Computed values

r2SCAN+rVV10 predicts that the band of the twist of SiH2 bonded to Cl and Ge (one mode per cell) at the reacting site before the step SiH2Cl* → SiH* + HCl(g) (at two bonded surface atoms (Ge-SiH2Cl and Ge-H)) on H/Si(110) (H-capped everywhere but the reacting site) (1.3 nm² per periodic cell) (remark: not checked against measurements; this method's intensities are noisy on Si and Ge, and weak ones by twofold or more) has an IR intensity per cell with the field normal to the surface of 0.0 km/mol.
GGA-PBEsol gives the band of the antisymmetric Si-O stretch of OH bonded to Si (mixed with the bend of OH bonded to Si; motion of the slab's own bonds; one mode per cell) at the reacting site before the step O-H* + SiMe3Cl → O-SiMe3* + HCl on amorphous SiO2 with 4.1 OH per nm² (1.5 nm² cell) (remark: not checked against measurements; one small patch, and a learned potential made the glass; rough, from few k-points) an I<sub>IR</sub> per cell (in-plane, x + y) of 200 km/mol.
rev-vdW-DF2 predicts that the band of the symmetric C-H stretch of CH3 bonded to C (one mode per cell) at the reacting site after the step O-H* + ZnEt2 → O-ZnEt* + C2H6 on hydroxylated (-111) face of monoclinic-phase HfO<sub>2</sub> with singly coordinated OH at 2.3 nm⁻² and bridging OH at 2.3 nm⁻² (1.3 nm² per periodic cell) (remark: not checked against measurements; the product may have lower forms) has an IR intensity per cell with the field normal to the surface of 0.9 km/mol.
r2SCAN+rVV10 gives the band of the O-H stretch of hydrogen-bonded OH bonded to Si (9 modes per cell) on β-Si<sub>3</sub>N<sub>4</sub>(0001) with 6.0 OH/nm² and 6.0 NH/nm² (1.5 nm² per periodic cell) (remark: not checked against measurements) an IR intensity per cell with the field normal to the surface of 44 km/mol.